Simulation summary

* Ga6InAs3Sb4 (space group R3m, rhombohedral): DFT-PBE calculated E_gap 0.00 eV
* AgSbF2Br2 (space group P4mm, tetragonal), +0.5% biaxial strain in the (001) plane: DFT (LDA) (remark: doubtful: it relaxed to a cell whose proportions differ from the given one's by over 8%) cell volume per atom 18.2 Å³ per atom
* AuCuSn2 (space group P-3m1, trigonal), +3.6% uniaxial strain along [0001], other dimensions held: DFT-PBE N(E) within ~0.2 eV of E_F 0.340 states/eV per atom, ⟨v_F⟩ 11.36 10⁵ m/s
* YGa2AlN4 (space group Pm): HSE06@PBE calculated lowest direct band-gap energy E_dir 3.030 eV
* BaAl2TiO6 (space group P4/mmm, tetragonal): DFT-PBEsol average electron effective mass 0.93 m₀
* Ga2AlSb3 (space group P3m1, trigonal): DFT-HSE06 calculated E_gap 0.89 eV
* Ti3Pt2NiGe3 (space group I-4m2, tetragonal), +2.4% biaxial strain in the (001) plane: DFT-PBE elastic strain energy 10.07 meV atom⁻¹, mean in-plane stress σ_∥ (positive = tensile) 4.231 GPa
* B2 TaRu (space group Pm-3m, cubic): vdW-DF-cx N(E) within ~0.2 eV of E_F 1.495 states/eV per atom